Calculated properties

fcc Cu0.75Pt0.25 with random site occupancy was studied in r2SCAN meta-GGA, where its mean Bader charge of Pt equals -0.52 e and its mean Bader charge of Cu equals 0.17 e.